First-principles data

With r2SCAN+SOC, we obtain for In2Ga2Sb3As (space group P4mm) (remark: doubtful: the cell and its end members may not have kept one structure) an energy of mixing from InGaSb2 and InGaAs2 in the P4/nmm structure of 22.35 meV/atom.